{"compound": "hexagonal LaY₁₁", "space_group": "P6/mmm", "method": "r²SCAN", "Y–Y nearest-neighbor distance [angstrom]": 3.32, "La–La nearest-neighbor distance [angstrom]": 3.57}
{"compound": "Na2BiInTe4", "space_group": "P2/m", "method": "r2SCAN+rVV10", "minimum indium–tellurium bond distance d_min [angstrom]": 3.01, "minimum bismuth–tellurium bond distance d_min [angstrom]": 3.12, "minimum sodium–tellurium bond distance d_min [angstrom]": 3.18}
{"compound": "Ti8NiRh3", "space_group": "P4/mmm", "method": "r²SCAN", "lightness (L*)": 83, "a* (CIELAB colour)": -4, "colour coordinate b*": 8, "CIELAB chroma": 8}
{"compound": "monoclinic Sn₃P₄", "space_group": "C2/m", "method": "r²SCAN", "average net Bader charge per Sn atom [e]": 0.94, "average net Bader charge per P atom [e]": -0.70}
{"compound": "monoclinic KMn(SO₄)₂", "space_group": "C2/m", "method": "HSE", "largest magnitude of the magnetisation integrated over one Mn-centred atomic sphere [μ_B]": 3.42}
{"compound": "monoclinic Ca₂Pd₆InB", "space_group": "C2/m", "method": "r²SCAN", "lightness (L*)": 81, "a* (CIELAB colour)": -1, "colour coordinate b*": 2, "CIELAB chroma": 2}
{"compound": "tetragonal Sc₃Mg₂Al", "space_group": "P4/mmm", "method": "r²SCAN", "lightness (L*)": 81, "a* (CIELAB colour)": -2, "colour coordinate b*": 2, "CIELAB chroma": 2}
{"compound": "orthorhombic LaPd₄Ge", "space_group": "Cmmm", "method": "r²SCAN", "bulk modulus [GPa]": 137}